[SevenNet-l3i5 (machine-learned potential)] YSi2TaO8 (I-4m2, tetragonal): compression modulus = 206 GPa